Calculated properties

r2SCAN with HSE06 band edges run on InAl3P4 (space group P-43m), B substitutional on P, alloy with ordered site occupancies finished: ZPL position for hole capture by a center of charge -2 = 1.27 eV, lattice relaxation energy for hole capture by the -2 charge state = 0.27 eV, average phonon energy for hole capture in charge state -2 = 42 meV, Huang–Rhys factor S (lower bound, hole capture, q = -2) = 6.5, classical hole capture barrier from the configuration coordinate diagram (initial charge -2) = 0.90 eV, luminescence band width at 300 K for capture of a hole by the defect with charge -2 = 0.31 eV
DD-RSH-CAM run on Al7BN8 (space group Cm), Bi on B's site, an ordered alloy finished: ZPL of the conduction-band-to-defect transition (initial charge state +1) = 3.30 eV, structural relaxation energy after a defect of charge +1 captures an electron = 0.73 eV, ⟨ħω⟩ (e⁻ capture, initial q = +1) = 83 meV, lower bound on the Huang–Rhys factor S for electron capture in charge state +1 = 8.8, classical electron capture barrier for charge state +1 = 2.27 eV, emission maximum assuming radiative electron capture by a center of charge +1 = 2.57 eV
r2SCAN with HSE06 band edges run on MgZn7Se8 (space group F-43m), As interstitial, alloy with ordered site occupancies (remark: a lower state may be missing) finished: ZPL position for hole capture by a center of charge 0 = 1.42 eV, lattice relaxation energy for hole capture by the 0 charge state = 0.83 eV
DD-RSH-CAM run on GaAlSb2 (space group P-4m2), Ru substitutional on Al, alloy with ordered site occupancies finished: ZPL position for hole capture by a center of charge -1 = 0.68 eV, lattice relaxation energy for hole capture by the -1 charge state = 0.15 eV, average phonon energy for hole capture in charge state -1 = 16 meV, Huang–Rhys factor S (lower bound, hole capture, q = -1) = 9.5, classical hole capture barrier from the configuration coordinate diagram (initial charge -1) = 0.45 eV, PL band maximum ħω_max for radiative capture of a VBM hole in charge state -1 = 0.53 eV